We ran r2SCAN meta-GGA on neutral Cu at an interstitial site in Zr₆CoCl₁₅ (space group Im3̄m) (44-atom simulation cell, with respect to the elemental phases) and found that its defect formation energy is 2.3 eV.
We ran HSE06 hybrid DFT on CaPd4P2 (space group P42/mnm) and found that its density of states within about 0.4 eV of the Fermi level is 0.412 states/eV per atom.
We ran r2SCAN+SOC on a Ta substitutional on Zr (14-fold site) in Zr₃Pt₅ (space group P4/mmm) (1 of 12 replaced) (remark: doubtful: it includes the strain energy of another functional's geometry) and found that its substitution energy is 1.0 eV.
We ran r2SCAN+D4 on Ag₆AsPO₆ (space group R3) and found that its hole mass (harmonic mean over directions) is 0.832 m_e and its energy of mixing from Ag3AsO3 and Ag3PO3 in the R3c structure is 7.188 meV/atom.